Ag(100) on an Y2Si2O7(110) substrate / r²SCAN+rVV10 (remark: this method failed a lab check: work of separation) / work of separation: 0.737 J/m²
Zn(0001)/corundum-structured Al2O3(11−20) / r²SCAN+rVV10 (remark: this method failed a lab check: a work of adhesion's change between two substrates) / work of separation: 0.670 J/m² / work of adhesion (at most twice the metal's surface energy): 0.672 J/m² / contact angle: 80.6 degrees
Bi2Se3O10(100) on a CaGeN2(110) substrate / r²SCAN+rVV10 / work of separation: 1.28 J/m² / shortest distance across: 1.80 Å / interface dipole: 2.27 eV
Pm-3m HoRh(100) on Fm-3m CaO(100), fit 2 / r²SCAN+rVV10 (remark: this method failed a lab check: work of separation) / work of separation: 1.59 J/m²
V2O5(001) on a hexagonal MoTe2(0001) substrate / r²SCAN+rVV10 / work of separation: 0.343 J/m² / shortest distance across: 3.16 Å / interface dipole: 2.42 eV
Te2O5(001) on a monoclinic HfO2(10-1) substrate / r²SCAN+rVV10 / work of separation: 1.33 J/m² / shortest distance across: 1.94 Å / interface dipole: 0.293 eV
V2AlC(0001) on a Cu(110) substrate, coincidence cell 3 / r²SCAN+rVV10 / work of separation: 4.11 J/m² / shortest distance across: 2.43 Å / contact potential: 0.358 eV
MgAl2Se4(0001) on a TiO2(110) (P4_2/mnm) substrate / r²SCAN+rVV10 / work of separation: 0.260 J/m² / shortest distance across: 3.07 Å / interface dipole: -0.363 eV
Fm-3m CeO2(111) on R3m InSe(0001) / r²SCAN+rVV10 / work of separation: 0.440 J/m² / shortest distance across: 3.30 Å / interface dipole: 0.303 eV
TmIn3(111) on a PtCoO2(01-12) substrate / r²SCAN+rVV10 / work of separation: 2.29 J/m² / shortest distance across: 2.17 Å / contact potential: -0.856 eV
TiAlN2(001) [rock salt (100)] on an Y2GeO5(10-1) substrate / r²SCAN+rVV10 (remark: this method failed a lab check: work of separation) / work of separation: 1.52 J/m²
BaMoO4(101) on a TiO2(101) (P4_2/mnm) substrate / r²SCAN+rVV10 / work of separation: 0.856 J/m² / shortest distance across: 1.95 Å / interface dipole: -2.34 eV
ZnSnSb2(110) on a SrCuAs(10-10) substrate / r²SCAN+rVV10 / work of separation: 0.825 J/m² / shortest distance across: 2.45 Å / interface dipole: 0.915 eV
Pt(100) on a ZrSi2(021) substrate, coincidence cell 2 / r²SCAN+rVV10 / work of separation: 4.86 J/m² / shortest distance across: 2.22 Å / contact potential: 0.959 eV
ScGe2(010) on a MnIr(110) substrate / r²SCAN+rVV10 / work of separation: 4.70 J/m² / shortest distance across: 2.58 Å / contact potential: 0.359 eV
CaO2(001) on a cubic CdS(110) substrate / r²SCAN+rVV10 / work of separation: 0.381 J/m² / shortest distance across: 2.42 Å / interface dipole: -0.488 eV
CoSn(20-21) on a tetragonal YSi2(103) substrate / r²SCAN+rVV10 / work of separation: 2.09 J/m² / shortest distance across: 2.14 Å / contact potential: 0.416 eV
HoAs(100) on a Ba2ZnN2(001) substrate / r²SCAN+rVV10 (remark: this method failed a lab check: work of separation) / work of separation: 1.53 J/m²
Im-3m K(110) on P-3m1 MgO2H2(0001) / r²SCAN+rVV10 (remark: this method failed a lab check: work of separation) / work of separation: 0.174 J/m²
NbC(100) on a Zr(10-10) substrate / r²SCAN+rVV10 / work of separation: 3.79 J/m² / shortest distance across: 2.22 Å / contact potential: -0.0454 eV
SrSb2O6(10-11) on a rhombohedral Al2O3(01-12) substrate / r²SCAN+rVV10 / work of separation: 1.69 J/m² / shortest distance across: 1.80 Å / interface dipole: 0.233 eV
CaTiO3(010) on a BaSrTi2O6(110) [perovskite (100)] substrate / r²SCAN+rVV10 / work of separation: 2.79 J/m² / shortest distance across: 1.91 Å / interface dipole: -2.22 eV
In(110) on a Cr3C(001) substrate / r²SCAN+rVV10 / work of separation: 3.00 J/m² / shortest distance across: 2.65 Å / contact potential: -0.285 eV
In(101) on a LaMg2(110) substrate, coincidence cell 2 / r²SCAN+rVV10 / work of separation: 2.02 J/m² / shortest distance across: 2.93 Å / contact potential: 0.842 eV
t-HfO2(100) on an YN(100) substrate, coincidence cell 2 / r²SCAN+rVV10 / work of separation: 2.28 J/m² / shortest distance across: 2.28 Å / interface dipole: 0.897 eV
rock-salt NbN(100) on an AgSbF6(100) substrate / r²SCAN+rVV10 (remark: this method failed a lab check: work of separation) / work of separation: 2.26 J/m²
MgF2(110) on a TiO2(110) (P4_2/mnm) substrate / r²SCAN+rVV10 / work of separation: 1.75 J/m² / shortest distance across: 2.04 Å / interface dipole: 0.503 eV
Li(110)/W-terminated WC(0001) / r²SCAN+rVV10 / work of separation: 2.18 J/m² / work of adhesion (at most twice the metal's surface energy): 1.10 J/m² / contact angle: 0 degrees / spacing: 2.45 Å
BaMoO3(100) on a Fe(100) substrate / r²SCAN+rVV10 / work of separation: 3.91 J/m² / shortest distance across: 1.91 Å / contact potential: -0.540 eV
P63/mmc Nb4AlC3(0001) on P212121 BaGeO3(001) / r²SCAN+rVV10 (remark: this method failed a lab check: work of separation) / work of separation: 1.08 J/m²
CuGaSe2(110) on a BP(110) substrate / r²SCAN+rVV10 / work of separation: 1.04 J/m² / shortest distance across: 2.06 Å / interface dipole: -0.671 eV
Er(0001) on a SrCuAs(10-10) substrate / r²SCAN+rVV10 (remark: this method failed a lab check: work of separation) / work of separation: 1.77 J/m²